Calculated properties

[RPBE] single adatom of Mo on Cu(111) with one quarter of its top-layer sites taken by Zn (remark: the same calculation in r2SCAN+rVV10 missed its lab check on metal adatoms; the added element's arrangement is assumed): ΔE_ads from the free atom (negative = exothermic) = -2.020 eV
[PBEsol] a single Mo adatom on two layers of pseudomorphic Au on Ru(0001) (remark: the same calculation in r2SCAN+rVV10 missed its lab check on metal adatoms; the added element's arrangement is assumed): ΔE_ads from the free atom (negative = exothermic) = -3.087 eV
[PBEsol] lone Rh adatom on a double pseudomorphic Ru layer supported on Rh(111) (remark: the same calculation in r2SCAN+rVV10 missed its lab check on metal adatoms; the added element's arrangement is assumed): ΔE_ads from the free atom (negative = exothermic) = -5.740 eV
[PBEsol] W/W(100), single adatom (remark: the same calculation in r2SCAN+rVV10 missed its lab check on metal adatoms; probably depends on the cell's size): ΔE_ads from the free atom (negative = exothermic) = -8.711 eV
[RPBE] Sn adatom on Mo(110) (remark: the same calculation in r2SCAN+rVV10 missed its lab check on metal adatoms): ΔE_ads from the free atom (negative = exothermic) = -3.858 eV
[r2SCAN+rVV10] single adatom of Cu on Ta(110) with one quarter of its top-layer sites taken by Al (remark: this method missed its lab check on metal adatoms; the added element's arrangement is assumed): ΔE_ads from the free atom (negative = exothermic) = -3.951 eV